Simulation summary

Sn2SiSe3S (Cm, no. 8), Cm-ordered, unlike-pair fraction 39% by Hartree-Fock (remark: doubtful: it includes the strain energy of another functional's geometry) -> relative energy vs. the Cm ordering with 56% heteroatomic pairs 8.554 meV/atom